Calculated properties

According to r²SCAN with HSE06 band edges, the SiGe(001)/MgAu interface (remark: this method failed its lab check) has a Schottky barrier height for electrons of 0.69 eV and a Schottky barrier height for holes of 0.35 eV.
According to r²SCAN+rVV10 with HSE06 band edges, P63/mmc MnTe(0001) on F-43m InAs(111)A has a VBO (MnTe − InAs) of 0.82 eV and a CBO (MnTe − InAs) of 1.59 eV.
At the r²SCAN+rVV10 level, Mo5Si3(100)/SiC(100) [F-43m] shows a d_min (film–substrate) of 1.85 Å.
At the r²SCAN+rVV10 with HSE06 band edges level, CoO(100)/InGaAs2(001) [zincblende (100)] shows a VBO (CoO − InGaAs2) of -1.33 eV and a CBO (CoO − InGaAs2) of 1.72 eV.
At the r²SCAN+rVV10 level, Ni(111) on CdF2(111) (fluorite structure) (remark: this method failed a lab check: a work of adhesion's change between two substrates) shows a work of separation of 0.94 J/m2, an adhesion work (no more than twice the surface energy of the metal) of 0.94 J/m2 and a Young's contact angle of 128 °.
At the a dielectric-dependent hybrid+SOC level, SrSnO3/Sr0.5Pb0.5ZrO3 on SrSnO3(001) (remark: this method failed a lab check: barrier for electrons) shows a CBO (Sr0.5Pb0.5ZrO3 − SrSnO3) of 1.376 eV.
At the r²SCAN+rVV10 level, Ti9Se2(100)/Dy2O3(110) shows a d_min (film–substrate) of 1.82 Å and a dipole-induced potential shift at the interface of 2.50 eV.
At the r2SCAN level, Be5Au on AlGaSb2(110) shows a specific interface energy γi of 0.87 J/m2.
At the r²SCAN+rVV10 level, WN(0001)/SrCu2O2(100) shows a d_min (film–substrate) of 1.83 Å and a dipole-induced potential shift at the interface of 1.84 eV.
At the r²SCAN+rVV10 level, TaIr3(110)/InSe(0001) [P6_3/mmc] shows a d_min (film–substrate) of 2.46 Å and a dipole-induced potential shift at the interface of 0.12 eV.
According to r²SCAN+rVV10 with HSE06 band edges, TiW(110) [bcc (110)] on a CuBr(110) substrate (remark: this method failed a lab check: a barrier's change between two metals on one substrate) has a Schottky barrier height for electrons of 1.19 eV and a Schottky barrier height for holes of 0.99 eV.
At the r2SCAN level, the GaSb(110)/Li interface shows a specific interface energy γi of -2.49 J/m2.
According to r²SCAN+rVV10, monolayer PdS2 on In(101) has an energy per unit area to separate the interface into unrelaxed slabs of 0.501 J/m2, an interlayer spacing at the contact of 2.792 Å, a work function Φ of the contact of 3.945 eV and a vacuum level shift on adding the 2D layer of 0.475 eV.
According to r²SCAN with HSE06 band edges, the 6H-SiC(0001)/YAg interface (remark: this method failed its lab check) has a Schottky barrier height for electrons of 0.99 eV and a Schottky barrier height for holes of 1.92 eV.
According to r²SCAN+rVV10 with HSE06 band edges, K2Se(111)/trigonal La2O3(0001) has a VBO (K2Se − La2O3) of 1.90 eV and a CBO (K2Se − La2O3) of -0.42 eV.
At the r²SCAN+rVV10 level, V2AlC(0001)/B4C(010) (remark: this method failed a lab check: work of separation) shows a work of separation of 4.73 J/m2.
According to HSE06, interfacial H interstitial in a β-phase Si3N4 film on Si(111) (at a coverage of 1.95 × 10¹⁴ atoms cm⁻²) (remark: energies inside the insulator are largely the cost of charging the slab; an idealized interface; this method failed its lab check) has an interstitial site energy in the bulk-like region of Si, referenced to the main interfacial site of 1.89 eV and an energy of an interstitial at the interface relative to the main interface site of 0.00 eV.
At the r²SCAN+rVV10 level, P63/mmc Hf(10-11) on F-43m ZnTe(110) (remark: this method failed a lab check: work of separation) shows a work of separation of 2.06 J/m2.
At the r²SCAN with HSE06 band edges level, the AlN(000-1)/TiZn2 interface (remark: this method failed its lab check) shows a Schottky barrier height for electrons of 2.09 eV and a Schottky barrier height for holes of 3.52 eV.
According to r²SCAN+rVV10 with HSE06 band edges, Ni2Ge(100) on a triclinic HfZrO4(001) [baddeleyite (001)] substrate (remark: this method failed a lab check: a barrier's change between two metals on one substrate) has a Schottky barrier height for electrons of 1.15 eV and a Schottky barrier height for holes of 4.22 eV.
According to HSE06+SOC, In0.125Ga0.875As0.6875Sb0.3125/GaAs on GaAs(001) has a CBO (GaAs − In0.125Ga0.875As0.6875Sb0.3125) of 0.038 eV, a VBO (In0.125Ga0.875As0.6875Sb0.3125 − GaAs) of 0.521 eV, a calculated energy gap of In0.125Ga0.875As0.6875Sb0.3125 of 0.745 eV and a calculated energy gap of GaAs of 1.304 eV.
At the r²SCAN+rVV10 level, TaRuSb(110)/AlSb(110) shows a work of separation of 2.29 J/m2, a d_min (film–substrate) of 2.67 Å and a dipole-induced potential shift at the interface of 0.20 eV.
At the r²SCAN with HSE06 band edges level, the AlGaSb2(001)/Ga interface (remark: this method failed a lab check: a barrier's change between two contacts on one III–V crystal; this method failed a lab check: a barrier's change between two nitrides or other such compounds on Si or Ge) shows a Schottky barrier height for electrons of 0.62 eV and a Schottky barrier height for holes of 0.23 eV.
At the r2SCAN level, a-Hf2Nd2O7 on top of Si (remark: a learned potential made the glass; this method failed its lab check) shows an insulator density of 7.869 g/cm^3 and an electronic contribution to the insulator's dielectric constant of 4.094.